First-principles data

According to r2SCAN, Ge2Si in Pmma, #51 has a shear modulus of 60 GPa and an elastic modulus of 144 GPa.
According to r2SCAN, WSiO5 in P4/n, #85 has a shear modulus of 55 GPa and an elastic modulus of 120 GPa.
According to r2SCAN, Sr2VO4I in Pbcm, #57 has a shear modulus of 30 GPa and an elastic modulus of 78 GPa.
According to r2SCAN, BiGaWO6 in P31c has a shear modulus of 52 GPa and an elastic modulus of 130 GPa.